Task: estimate the PBEsol on HSE06 geometries result for an O vacancy (charge 0; 1.4 Å into the amorphous SiO2 from the interface; nearest its centre are Si at 1.1 Å, Si at 1.4 Å and O at 2.2 Å) in a stack of Si(001)–SiO2 interface model 2 (remark: atoms' shifts narrowly missed their lab check; one small model of the interface).
Answer: initial-state Si 2p XPS shift produced by the defect at a single atomic site 3.9 Å from its center 0.10 eV, initial-state O 1s XPS shift produced by the defect at a single atomic site 4.0 Å from its center -0.10 eV and initial-state Si 2p XPS shift produced by the defect at a single atomic site 4.1 Å from its center 0.00 eV